DFT results

Q: What does BEEF-vdW give for tetragonal Ag$_{2}$ZnGeTe$_{4}$ [I$\bar{4}$2m, no. 121]?
A: The calculated band gap is 0.00 eV.

Task: estimate the SCAN result for tetragonal HfPd$_{9}$Sn$_{2}$ [P4/mmm, no. 123].
Answer: calculated band gap 0.00 eV

Task: estimate the HSE06 result for tetragonal BSb [P4$_{2}$/mnm, no. 136].
Answer: calculated band gap 1.14 eV

Q: What does DSH give for GaBN2 [P-6m2] (at 4 GPa)?
A: The calculated band gap is 3.04 eV.

Task: estimate the HISS result for C6H6N4O2 [P-1].
Answer: calculated band gap 4.65 eV

Task: estimate the WC result for Al [R-3m].
Answer: calculated band gap 0.00 eV
Measurements on Al (phase not stated) find a band gap of 0 eV (a metal, no gap).

Q: What does r2SCAN+SOC give for hexagonal MgZnSi [P6$_{3}$/mmc, no. 194]?
A: The calculated band gap is 0.00 eV.

Q: What does PBE0 give for trigonal Hg$_{6}$TeS$_{5}$ [P31m, no. 157]?
A: The calculated band gap is 0.82 eV.